Crystal  Symmetry  Theory  Remark  Result
Li2BeBr4  I-42m  r2SCAN+rVV10 shifted to the HSE06 gap  -  direct absorption edge (α = 1 μm⁻¹) 6.32 eV; computed absorption onset relative to the band gap 0.07 eV; direct absorption edge (α = 10 μm⁻¹) 7.07 eV; direct absorption coefficient at 589 nm 0.00 per μm; limiting efficiency of a 0.5-micrometre-thick solar cell based on the direct absorption spectrum 0.0 %
Mn(SO4)F  P-1  r2SCAN+U  -  per-atom electron population of the occupied F(2p) states 5.6; band center ε_2p − E_VBM of occupied F states -3.64 eV
trigonal Sc2Au3In  P-3m1  r2SCAN meta-GGA  -  reflectivity at 450 nm 46 %; reflectivity at 550 nm 48 %; reflectivity at 633 nm 56 %; reflectivity at 650 nm 58 %
LaYCo2Si4  Amm2  r2SCAN meta-GGA  -  magnetic moment 0.00 μ_B/atom
trigonal Hf2Co3CuAl2  P3m1  r2SCAN meta-GGA  -  elastic constant C11 251 GPa; elastic constant C12 82.7 GPa; elastic constant C13 89.8 GPa; elastic constant C33 259 GPa; elastic constant C44 72.4 GPa; elastic constant C14 3.1 GPa
triclinic Rb7DyFe6O2(PO4)8  P-1  HSE06 hybrid DFT  4f levels left out  computed direct band gap 3.77 eV
hexagonal LaZnSn  P6_3/mmc  r2SCAN meta-GGA  -  Im ε_inter at ħω = 0.5 eV 6.7; Im ε_inter at ħω = 0.75 eV 5.2; Im ε_inter at ħω = 1 eV 7.9; Im ε_inter at ħω = 1.25 eV 19; Im ε_inter at ħω = 1.5 eV 33; Im ε_inter at ħω = 2 eV 13
HfZrBiAs  P63mc  r2SCAN meta-GGA  -  Im ε_inter at ħω = 0.5 eV 57; Im ε_inter at ħω = 0.75 eV 41; Im ε_inter at ħω = 1 eV 33; Im ε_inter at ħω = 1.25 eV 28; Im ε_inter at ħω = 1.5 eV 20; Im ε_inter at ħω = 2 eV 17
orthorhombic Y3GaTe6  Cmc2_1  r2SCAN+rVV10  -  dE_g/dP -24.9 meV/GPa; computed dE_g/d ln V 1.13 eV; computed logarithmic volume derivative of the minimum direct bandgap 2.12 eV; B 45.2 GPa
trigonal Cs3CaSn2Br9  P-3m1  r2SCAN+rVV10  -  m*_DOS (electrons) 0.45 mₑ; Nc at room temperature 7.5e+18 cm⁻³; energy separation to the next conduction band 0.17 eV; valence-band hole effective mass 0.56 mₑ; mdh* 0.53 mₑ; effective density of states at the valence band edge at room temperature 9.6e+18 cm⁻³
trigonal ZnIrTeO6  P-31c  r2SCAN meta-GGA  -  m*_DOS (electrons) 11 mₑ; Nc at room temperature 8.9e+20 cm⁻³; energy difference from the first conduction band to the next with the same spin 0.00 eV; valence-band hole effective mass 2.8 mₑ; mdh* 8.0 mₑ; effective density of states at the valence band edge at room temperature 5.6e+20 cm⁻³
orthorhombic Ba2SnBiSb  Pmmn  r2SCAN+rVV10  -  position of the reflectivity dip 400 nm; minimum reflectance of the dip 43 %